crystal & system & functional & remark & result \\
\hline
O in place of one Pd atom in the top plane of the Pd(100) surface & O relaxes off the site & rev-vdW-DF2 & - & height of O above the clean surface's top atoms 0.88 Å; displacement of O from the lattice site 2.39 Å; distance from O to the nearest Pd 1.99 Å; Bader charge of O -0.69 e; largest displacement of a host atom 0.13 Å \\
O_Ni in NiAl(100) (Al-terminated, site depth 4.3 Å) & O relaxes off the site & rev-vdW-DF2 & - & height of O above the clean surface's top atoms -2.88 Å; displacement of O from the lattice site 1.43 Å; distance from O to the nearest Al 1.93 Å; distance from O to the nearest Ni 2.25 Å; Bader charge of O -1.75 e; largest displacement of a host atom 0.85 Å \\
O in place of one Si atom 0.4 Å below the Si-terminated ZrSi2(021) surface & axes c < a < b, O relaxes off the site & rev-vdW-DF2 & - & height of O above the clean surface's top atoms 0.12 Å; displacement of O from the lattice site 2.24 Å; distance from O to the nearest Si 1.73 Å; Bader charge of O -1.45 e; largest displacement of a host atom 0.11 Å \\
O* on Ru(0001) & 1.7 O atoms/nm², most stable site & rev-vdW-DF2 & - & height of O above the clean surface's top atoms 1.20 Å; distance from O to the nearest Ru 2.00 Å; Bader charge of O -0.84 e \\
transition state for O diffusion into Ir(111) & the most weakly bound atom of an adsorbed layer of 10.3 O atoms/nm² (6 per cell), with the others left on the surface, between its most stable site on the surface and that up to 2.15 Å deep & rev-vdW-DF2 & the saddle leads to a state with a displaced host atom & height of O above the clean surface's top atoms 0.31 Å; distance from O to the nearest Ir 1.98 Å; distance from O to the nearest O 2.42 Å; distance from O to the nearest other O of the layer 2.42 Å; Bader charge of O -0.82 e \\
O at a subsurface interstitial site of Si-terminated NiSi$_2$(111) & the most weakly bound atom of an adsorbed layer of 5.9 O atoms/nm² (3 per cell), with the others left on the surface, most stable site 2.58 to 5.16 Å deep & rev-vdW-DF2 & the layer reconstructs the surface, and other reconstructions may be lower & height of O above the clean surface's top atoms -4.92 Å; distance from O to the nearest Si 1.69 Å; distance from O to the nearest Ni 1.95 Å; distance from O to the nearest other O of the layer 6.93 Å; Bader charge of O -1.58 e \\
O in place of one Si atom in the top plane of the Ni/Si-terminated NiSi(111) surface & axes b < a < c, O relaxes off the site & rev-vdW-DF2 & - & height of O above the clean surface's top atoms 0.57 Å; displacement of O from the lattice site 2.26 Å; distance from O to the nearest Si 1.62 Å; distance from O to the nearest Ni 1.86 Å; Bader charge of O -1.30 e; largest displacement of a host atom 0.62 Å \\
O-substituted hexagonal MoSi$_2$(10$\bar{1}$1) (one Mo site, 2.4 Å below the Si-terminated surface) & O relaxes off the site & rev-vdW-DF2 & metastable, as the impurity lies over 1 eV lower away from the site & height of O above the clean surface's top atoms -1.50 Å; displacement of O from the lattice site 1.40 Å; distance from O to the nearest Si 1.79 Å; Bader charge of O -1.68 e; largest displacement of a host atom 0.29 Å \\